Simulation summary

Crystal & System & Method & Remark & Isotropic ²⁹Si hyperfine coupling a [MHz] & Axial ²⁹Si hyperfine coupling b (A∥ = a + 2b) [MHz] \\
\hline
diamond cubic silicon & complex formed by substitutional Al and Cr at an interstitial site, charge 0, spin 5/2, about C3v symmetry, nucleus: Si with 4 Si at 2.35 to 2.36 Å, 4.56 Å from the atom with the most spin, mean of 3 alike & r2SCAN on HSE06 geometries & the isotropic part lacks core polarization & -3.64 & -0.18 \\